First-principles data

When Br on O's site in monoclinic HfO2 (P21/c) (charge +2, spin 1/2, on the O site with 3 Hf at a mean 2.08 Å, about C1 symmetry, nucleus: O with 3 Hf at 2.12 to 2.30 Å and 1 Br at 2.34 Å, with the most spin) is calculated with PBEsol on HSE06 geometries (remark: this charge is never the stable one), the ¹⁷O Fermi contact term is -29.1 MHz, the uniaxial hyperfine constant b of the oxygen-17 nucleus (A∥ = a + 2b) is -69.1 MHz, the CQ(¹⁷O) is -6.25 MHz and the integrated spin magnetization in the atom's Voronoi volume is 0.437 electrons.